Simulation summary

- BaWSe4 (space group I4_1/amd, tetragonal), +2% biaxial (001) strain at constant perpendicular cell length: DFT-r2SCAN (remark: without LO-TO splitting) ω_max(Γ) 317 1/cm
- MgInBr2Cl (space group P4/mmm): TPSSh calculated VBM–CBM gap 3.4 eV
- Mo4Sn3PbO16 (space group R3, rhombohedral): DFT-HSE06 calculated density 4.641 g cm⁻³, mean NN distance 1.824 Å, length of lattice vector a 10.64 Å, unit-cell edge length c 13.18 Å, average nearest-neighbor distance around Sn (CN = 3) 2.158 Å, average nearest-neighbor distance around Pb (CN = 3) 2.343 Å
- CsCl-type iron monosilicide: HSE12s cell volume per atom 10 A^3/atom
- Lu3Zr2N4 (space group P-3m1, trigonal): DFT-r2SCAN cell volume per atom 14 A^3/atom
- Zr4AuCu (space group I422, tetragonal): MACE-MPA-0 (machine-learned potential) single-crystal elastic constant C44 28.65 GPa, Poisson's ratio (Hill) 0.420, polycrystalline longitudinal elastic wave velocity vl 3.983 km s⁻¹, polycrystalline shear wave velocity 1.481 km s⁻¹, ΘD (elastic) 182.9 K
- TaIrSi (space group F-43m, cubic): DFT-PBEsol (remark: without LO-TO splitting) ω_max(Γ) 289 1/cm
- NbNi (space group P4/nmm, tetragonal): r2SCAN+rVV10 cell volume per atom 14 A^3/atom
- Ni5Cu (space group P4/mmm, tetragonal): DFT-r2SCAN cell volume per atom 11 A^3/atom
- CaAl2Se4 (space group I422): PET-OMat-S+D3(BJ) (machine-learned potential) lowest optical phonon frequency at Γ (imaginary shown as negative) 57.91 1/cm, isotropic average of the lattice thermal conductivity tensor at 300 K 2.129 W/(m·K), κph(300 K) perpendicular to the c axis 1.320 W/(m·K), c-axis κ_lat at 300 K 3.745 W/(m·K), lattice thermal conductivity (κxx + κyy + κzz)/3 at 300 K with one isotope per element 2.156 W/(m·K)
- B2CTe (space group I-42d, tetragonal): DFT-HSE06 calculated direct band gap 0.989 eV, directionally averaged hole effective mass (harmonic mean) 0.376 m_e
- Cu3VSe3Te (space group R3m): PET-OMAD-S+D3(BJ) (machine-learned potential) lowest optical phonon frequency at Γ (imaginary shown as negative) 62.54 1/cm, isotropic average of the lattice thermal conductivity tensor at 300 K 5.834 W/(m·K), κph(300 K) perpendicular to the c axis 5.719 W/(m·K), c-axis κ_lat at 300 K 6.063 W/(m·K), lattice thermal conductivity (κxx + κyy + κzz)/3 at 300 K with one isotope per element 5.936 W/(m·K)
- NbNiCuIn (space group F-43m, cubic): PET-OMat-S (machine-learned potential) incompressibility 148 GPa
- Pt2Ni4AlGe5 (space group I4/mmm, tetragonal): DFT-HSE06 calculated VBM–CBM gap 0.0 eV
- WTa2Mo6 (space group P-31m, trigonal): DFT (LDA) cell volume per atom 15 A^3/atom
- TaSnSi2CGe3 (space group Cm, monoclinic): HISS cell volume per atom 21 A^3/atom
- WPd3Cu2 (space group P4/mmm, tetragonal): DFT-r2SCAN phonon-induced electrical resistivity parallel to the basal plane at 300 K 14.56 micro-ohm cm, phonon contribution to the c-axis resistivity at 300 K 15.41 micro-ohm cm, electron-phonon coupling constant λ 0.376, conduction-electron mean free path at 300 K 8.395 nm
- ZrPt2 (space group I4/mmm, tetragonal): PET-OMat-S (machine-learned potential) single-crystal elastic constant C44 61.43 GPa, Poisson's ratio (Hill) 0.362
- Zr3Sc3Ru2Pt4 (space group I4/mmm): TM mean density of states in a window of roughly ±0.4 eV centred on EF 0.632 states/eV per atom
- CoCu4Sn (space group F-43m): HSEsol (remark: not the ground state) single-crystal elastic constant C44 47.63 GPa, Poisson's ratio (Hill) 0.340, polycrystalline longitudinal elastic wave velocity vl 4.538 km s⁻¹, polycrystalline shear wave velocity 2.237 km s⁻¹, ΘD (elastic) 314.7 K
- ordered Ge0.25Si0.75 (space group P-4m2, tetragonal), +1.5% biaxial (001) strain at constant perpendicular cell length: DFT (LDA) calculated direct band gap 0.594 eV
- ZnSn2 (space group C2/m): DFT-r2SCAN calculated VBM–CBM gap 0.0 eV
- Na6Al2As3P (space group Cm): DFT-r2SCAN static k value 15
- TiTaW2 (space group Pmmm, orthorhombic): DFT-HSE06 incompressibility 236 GPa